When tetragonal NiScAlS4 (P4_122) is calculated with r²SCAN+rVV10, the formation energy is -1.36 eV per atom.

We ran DFT-r2SCAN on triclinic Ca2ZrO3 (P1) and found that its density is 4.21 g/cm³, its energy above competing phases is 83 meV/atom, its cohesive energy is 6.10 eV/atom and its states at Fermi level is 0.08 per eV per atom.

When triclinic B2O2S (P-1) is calculated with DFT-r2SCAN, the volume is 14.8 Å³ per atom.

We ran r²SCAN+rVV10 on monoclinic BaSbAs2 (C2/m) and found that its volume is 29.7 Å³ per atom.

We ran r²SCAN+rVV10 on monoclinic Co3In2P4 (P2_1/c) and found that its volume is 15.1 Å³ per atom.

When tetragonal Sc4InN5 (P4/nmm) is calculated with DFT-r2SCAN, the volume is 11.6 Å³ per atom.

We ran DFT-r2SCAN on rhombohedral Ta4Nb2MnFe6H3 (R32) (remark: the magnetic order is undecided) and found that its net magnetic moment is 0.13 μB per atom.

When orthorhombic Sr4NiRuO8 (Cmmm) is calculated with DFT-r2SCAN, the bulk modulus is 130 GPa.